First-principles data

Calculations on a Ga atom (bonded to 4 O; 3.93 Å from the defect) at an O vacancy (charge +2; the missing O was bonded to 3 Ga; nearest metals Ga at 2.0 Å, Ga at 2.2 Å, Ga at 2.3 Å, Ga at 3.2 Å and Ga at 3.9 Å) in amorphous In-Ga-O with In:Ga = 1:5 with HSE06 on r2SCAN geometries (remark: such values missed their lab check; a learned potential made the glass; the sign means little, as η is near 1) yield a ⁷¹Ga NMR quadrupolar coupling parameter C_Q of 9.4 MHz.